At the transition-state theory on HSE06-D3(BJ)//r2SCAN+rVV10 level, the reaction Ru(tmm)(CO)3 → Ru(tmm)(CO)2* + CO (Ru(tmm)(CO)3 = tricarbonyl(trimethylenemethane)ruthenium) at a full inhibitor layer of methanesulfonic acid (bound by MeSO3H + NH2* → CH3SO3* + NH3; 3.4 per nm²), less one molecule per cell, on non-crystalline Si3N4 with 4.3 surface NH2 and 4.3 surface NH per square nanometer (surface cell area 1.16 nm², p = 10 Pa) (remark: not checked against measurements; an unconfirmed saddle; its edge-sharing tetrahedra may be unusually reactive; one patch of a glass that a learned potential made; the slab has a lower form; with estimated vibrations) shows a log₁₀ of the net reaction rate per surface site (s⁻¹) at 150 °C, side reactions ignored of -15.9, a log₁₀ of the net reaction rate per surface site (s⁻¹) at 250 °C, side reactions ignored of -12.9 and a log₁₀ of the net reaction rate per surface site (s⁻¹) at 350 °C, side reactions ignored of -10.9.
At the transition-state theory on optB88-vdW//r2SCAN+rVV10 level, the reaction [C3H8N]* + HfCl4 → Cl* + [C3H8N]HfCl3* at a full inhibitor layer of trimethylamine (bound by NMe3 → C3H8N* + ½ H2; 3.2 per nm²) on clean (0001) surface of ruthenium (surface cell area 1.57 nm², p = 10 Pa) (remark: not checked against measurements; from a constrained structure, not a true saddle; the product can fall back, so it assumes a further step that takes 1 s; the top may be a constrained point on the way into the layer; with estimated vibrations) shows a log₁₀ of the net reaction rate per surface site (s⁻¹) at 150 °C, side reactions ignored of -2.6, a log₁₀ of the net reaction rate per surface site (s⁻¹) at 250 °C, side reactions ignored of -4.7 and a log₁₀ of the net reaction rate per surface site (s⁻¹) at 350 °C, side reactions ignored of -6.0.
At the transition-state theory on HSE06-D3(BJ)//r2SCAN+rVV10 level, the reaction [C6H5N]H* + MoO2Br2 → [C6H5N]MoO2Br* + HBr at a full inhibitor layer of aniline (bound by aniline + OH* → C6H6N* + H2O; 4.5 per nm²), less one molecule per cell, on OH-terminated amorphous Al2O3 (7.2 OH nm⁻²) (surface cell area 1.11 nm², p = 10 Pa) (remark: not checked against measurements; one patch of a glass that a learned potential made; the slab has a lower form; with estimated vibrations) shows a log₁₀ of the net reaction rate per surface site (s⁻¹) at 250 °C, side reactions ignored of -3.2, a log₁₀ of the net reaction rate per surface site (s⁻¹) at 400 °C, side reactions ignored of -2.7 and a log₁₀ of the net reaction rate per surface site (s⁻¹) at 550 °C, side reactions ignored of -2.4.
At the transition-state theory on HSE06-D3(BJ)//r2SCAN+rVV10 level, the reaction [C6H4N3]* + Hf(NMe2)4 → NMe2* + [C6H4N3]Hf(NMe2)3 (Hf(NMe2)4 = tetrakis(dimethylamido)hafnium) at a full inhibitor layer of benzotriazole (bound by benzotriazole + OH* → C6H4N3* + H2O; 2.1 per nm²) on amorphous SiO2 with 4.1 OH per nm² (1.45 nm² cell, gas at 10 Pa) (remark: not checked against measurements; an unconfirmed saddle; one patch of a glass that a learned potential made; the slab has a lower form; with estimated vibrations) shows a log₁₀ of the net reaction rate per surface site (s⁻¹) at 150 °C, side reactions ignored of -6.5, a log₁₀ of the net reaction rate per surface site (s⁻¹) at 250 °C, side reactions ignored of -6.2 and a log₁₀ of the net reaction rate per surface site (s⁻¹) at 350 °C, side reactions ignored of -5.9.
At the transition-state theory on optB88-vdW//r2SCAN+rVV10 level, the reaction [C2H3O2]* + Mo(MeCp)(CO)2(NO) → [C2H3O2]Mo(MeCp)(CO)(NO)* + CO (Mo(MeCp)(CO)2(NO) = dicarbonyl(methylcyclopentadienyl)(nitrosyl)molybdenum) at a full inhibitor layer of acetic acid (bound by AcOH → C2H3O2* + ½ H2; 5.6 per nm²) on clean TiN (100) facet (surface cell area 1.78 nm², p = 10 Pa) (remark: not checked against measurements; a higher saddle may lie on the way; an unconfirmed saddle; other bonds change too; with estimated vibrations) shows a log₁₀ of the net reaction rate per surface site (s⁻¹) at 150 °C, side reactions ignored of -22.9, a log₁₀ of the net reaction rate per surface site (s⁻¹) at 250 °C, side reactions ignored of -19.2 and a log₁₀ of the net reaction rate per surface site (s⁻¹) at 350 °C, side reactions ignored of -16.7.
At the transition-state theory on optB88-vdW//r2SCAN+rVV10 level, the reaction Zr(NMe2)4 → Zr(NMe2)3* + NMe2* (Zr(NMe2)4 = tetrakis(dimethylamido)zirconium) at a full inhibitor layer of acetic acid (bound by AcOH → C2H3O2* + ½ H2; 7.4 per nm²) on clean (110) surface of tungsten (surface cell area 1.48 nm², p = 10 Pa) (remark: not checked against measurements; from a constrained structure, not a true saddle; the final products' energy is unknown; the inhibitors move aside, over an unknown barrier; with estimated vibrations) shows a log₁₀ of the net reaction rate per surface site (s⁻¹) at 150 °C, side reactions ignored of -74.1, a log₁₀ of the net reaction rate per surface site (s⁻¹) at 250 °C, side reactions ignored of -61.2 and a log₁₀ of the net reaction rate per surface site (s⁻¹) at 350 °C, side reactions ignored of -52.4.
According to transition-state theory on r2SCAN+rVV10, the reaction O-H* + SiH4 → O-SiH3* + H2 on OH-terminated amorphous HfO2 (6.7 OH nm⁻²) (surface cell area 1.19 nm², p = 10 Pa) (remark: this method missed its lab check on sticking probabilities; one patch of a glass that a learned potential made) has a log₁₀ of the net reaction rate per surface site (s⁻¹) at 150 °C, side reactions ignored of -3.7, a log₁₀ of the net reaction rate per surface site (s⁻¹) at 250 °C, side reactions ignored of -2.7, a log₁₀ of the net reaction rate per surface site (s⁻¹) at 350 °C, side reactions ignored of -2.1 and a log₁₀ of the net reaction rate per surface site (s⁻¹) at 450 °C, side reactions ignored of -1.6.
At the transition-state theory on rev-vdW-DF2//r2SCAN+rVV10 level, the reaction HfCl4 → HfCl3* + Cl* at a full inhibitor layer of 1,2,4-triazole (bound by triazole → C2H2N3* + ½ H2; 5.4 per nm²), less one molecule per cell, on clean (111) surface of copper (surface cell area 1.48 nm², p = 10 Pa) (remark: not checked against measurements; the inhibitors move aside, over an unknown barrier; the product can fall back, so it assumes a further step that takes 1 s; with estimated vibrations) shows a log₁₀ of the net reaction rate per surface site (s⁻¹) at 150 °C, side reactions ignored of -0.3, a log₁₀ of the net reaction rate per surface site (s⁻¹) at 250 °C, side reactions ignored of -0.2 and a log₁₀ of the net reaction rate per surface site (s⁻¹) at 350 °C, side reactions ignored of -1.4.
According to transition-state theory on HSE06-D3(BJ)//r2SCAN+rVV10, the reaction RuCp2 → Ru(C5H5)* + C5H5* (RuCp2 = bis(cyclopentadienyl)ruthenium) on OH-terminated amorphous TiO2 (4.1 OH nm⁻²) (surface cell area 1.46 nm², p = 10 Pa) (remark: r2SCAN+rVV10 missed its lab check on sticking probabilities; a higher saddle may lie on the way; one patch of a glass that a learned potential made; the product can fall back, so it assumes a further step that takes 1 s; the product is barely a minimum; the saddle covers only part of the step; with estimated vibrations) has a log₁₀ of the net reaction rate per surface site (s⁻¹) at 150 °C, side reactions ignored of -30.3, a log₁₀ of the net reaction rate per surface site (s⁻¹) at 250 °C, side reactions ignored of -26.2, a log₁₀ of the net reaction rate per surface site (s⁻¹) at 350 °C, side reactions ignored of -24.2 and a log₁₀ of the net reaction rate per surface site (s⁻¹) at 450 °C, side reactions ignored of -22.8.